a (001) superlattice of rock-salt MgO and CaO, 1 and 1 cation planes in turn, stress-free; r2SCAN+rVV10 (remark: not checked against measurements); energy relative to 0.5 rock-salt MgO + 0.5 rock-salt CaO 359.8 meV per formula unit